With ωB97X-D3(BJ), we obtain for the transition state of the gas-phase abstraction reaction between GaF₃ and CH₃ to give GaF₂ and CH₃F (on the doublet potential energy surface) a Ga-F distance (breaking bond) of 1.87 Å, a Ga-F Mayer bond order (breaking bond) of 0.63, a C-F distance (forming bond) of 1.84 Å and a C-F Mayer bond order (forming bond) of 0.28. Calculations on the abstraction reaction GaF₃ + H → GaF₂ + HF in the gas phase with ωB97X-D3(BJ) yield a Ga-F distance (reacting bond in the first reactant) of 1.73 Å, a Ga-F Mayer bond order (reacting bond in the first reactant) of 1.06 and a Hirshfeld charge on the Ga in the first reactant of 0.83 e. Calculations on gaseous GaF2Br⁻ (doublet, anion of: bromodifluorogallium) with ωB97X-D3(BJ) yield a Ga-F distance (center to ligand) of 1.819 Å, a Ga-Br distance of 2.427 Å, a Br-Ga-F angle of 107 degrees and a F-Ga-F angle of 106 degrees. Calculations on gaseous GaFI⁻ (singlet, anion of: fluoroiodogallium) with ωB97X-D3(BJ) yield a Ga-F distance of 1.851 Å, a Ga-I distance of 2.799 Å and a F-Ga-I angle of 97 degrees. With ωB97X-D3(BJ), we obtain for gaseous GaF2(NH2)⁻ (doublet, anion of: amidodifluorogallium) a Ga-F distance (center to ligand) of 1.836 Å, a Ga-N distance of 1.924 Å, a F-Ga-F angle of 108 degrees and a F-Ga-N angle of 107 degrees. With ωB97X-D3(BJ), we obtain for the post-reaction complex for the gas-phase silyl transfer GaF₃ + Si₂H₆ → Ga(SiH₃)F₂ + SiH₃F (total electron spin 0) a Ga-F distance (bond that the reaction breaks) of 2.17 Å, a Ga-F Mayer bond order (bond that the reaction breaks) of 0.21, a Si-Si distance (bond that the reaction breaks) of 5.09 Å, a Si-Si Mayer bond order (bond that the reaction breaks) of 0.00, a Ga-Si distance (bond that the reaction forms) of 2.37 Å and a Ga-Si Mayer bond order (bond that the reaction forms) of 0.96. With ωB97X-D3(BJ), we obtain for the product adduct in the gas-phase ligand-exchange reaction of GaF₃ with Al(CH₃)₂Cl to give GaClF₂ and Al(CH₃)₂F (total electron spin 0) a Ga-F distance (bond that the reaction breaks) of 1.90 Å, a Ga-F Mayer bond order (bond that the reaction breaks) of 0.56, a Al-Cl distance (bond that the reaction breaks) of 4.32 Å, a Al-Cl Mayer bond order (bond that the reaction breaks) of 0.00, a Ga-Cl distance (bond that the reaction forms) of 2.10 Å and a Ga-Cl Mayer bond order (bond that the reaction forms) of 1.20. Calculations on gaseous GaFI2⁺ (doublet, cation of: fluorodiiodogallium) with ωB97X-D3(BJ) yield a Ga-F distance of 1.701 Å, a Ga-I distance (center to ligand) of 2.460 Å, a F-Ga-I angle of 138 degrees and a I-Ga-I angle of 85 degrees. With ωB97X-D3(BJ), we obtain for the transition state of the gas-phase ligand exchange GaF3 + SiH2Cl2 → GaClF2 + SiH2ClF (singlet path) a Ga-F distance (breaking bond) of 1.92 Å, a Ga-F Mayer bond order (breaking bond) of 0.49, a Si-Cl distance (breaking bond) of 2.44 Å, a Si-Cl Mayer bond order (breaking bond) of 0.57, a Ga-Cl distance (forming bond) of 2.22 Å and a Ga-Cl Mayer bond order (forming bond) of 0.75. Calculations on the product adduct in the gas-phase ligand-exchange reaction of GaF₃ with AlI₃ to give GaF₂I and AlFI₂ (total electron spin 0) with ωB97X-D3(BJ) yield a Ga-F distance (bond that the reaction breaks) of 4.08 Å, a Ga-F Mayer bond order (bond that the reaction breaks) of 0.00, a Al-I distance (bond that the reaction breaks) of 4.83 Å, a Al-I Mayer bond order (bond that the reaction breaks) of 0.00, a Ga-I distance (bond that the reaction forms) of 2.43 Å and a Ga-I Mayer bond order (bond that the reaction forms) of 1.22. Calculations on the pre-reaction complex of the gas-phase silylation GaF₃ + SiH₄ → Ga(SiH₃)F₂ + HF (total electron spin 0) with ωB97X-D3(BJ) yield a Ga-F distance (bond that the reaction breaks) of 1.75 Å, a Ga-F Mayer bond order (bond that the reaction breaks) of 0.96, a H-Si distance (bond that the reaction breaks) of 1.53 Å, a H-Si Mayer bond order (bond that the reaction breaks) of 0.73, a Ga-Si distance (bond that the reaction forms) of 2.98 Å and a Ga-Si Mayer bond order (bond that the reaction forms) of 0.14. Calculations on gaseous GaF (name: gallium monofluoride) with ωB97X-D3(BJ) yield a Ga-F distance of 1.790 Å. Calculations on gaseous GaF(OH) (name: fluoro(hydroxo)gallium) with ωB97X-D3(BJ) yield a Ga-F distance of 1.763 Å, a Ga-O distance of 1.796 Å and a F-Ga-O angle of 115 degrees. With ωB97X-D3(BJ), we obtain for the ligand-exchange pathway from GaF₃ + Al(C₂H₅)₃ to Ga(C₂H₅)F₂ + Al(C₂H₅)₂F in the gas phase a Ga-F distance (reacting bond in the first reactant) of 1.73 Å, a Ga-F Mayer bond order (reacting bond in the first reactant) of 1.06, a Hirshfeld charge on the Ga in the first reactant of 0.83 e, a Al-C distance (reacting bond in the second reactant) of 1.96 Å, a Al-C Mayer bond order (reacting bond in the second reactant) of 1.03 and a Hirshfeld charge on the Al in the second reactant of 0.57 e. Calculations on the GaF₃···H pre-reaction complex for gas-phase abstraction leading to GaF₂ + HF (spin-1/2 state) with ωB97X-D3(BJ) yield a Ga-F distance (bond that the reaction breaks) of 1.73 Å, a Ga-F Mayer bond order (bond that the reaction breaks) of 1.05, a H-F distance (bond that the reaction forms) of 2.86 Å and a H-F Mayer bond order (bond that the reaction forms) of 0.00. With ωB97X-D3(BJ), we obtain for the gas-phase insertion GaF3 + SiH2 → Ga(SiH2F)F2 a Ga-F distance (reacting bond in the first reactant) of 1.73 Å, a Ga-F Mayer bond order (reacting bond in the first reactant) of 1.06 and a Hirshfeld charge on the Ga in the first reactant of 0.83 e.